Crystal  Space group  System  Functional  Result
SrTiV$_{2}$O$_{8}$  #164  using the SrHfV$_{2}$O$_{8}$ cell parameters  HSE06  calculated smallest direct gap 3.760 eV
Ir$_{4}$P$_{4}$Te$_{3}$S  #146  -  r²SCAN  electron effective mass 0.70 electron masses
Y2TiMoO8  I-4  -  HSE06  calculated smallest direct gap 4.029 eV
AgSeO3  #11  +1.5% biaxial strain parallel to (001)  MACE-MPA-0 (machine-learned potential)  lowest optical phonon at the zone centre (negative if imaginary) -235.2 cm⁻¹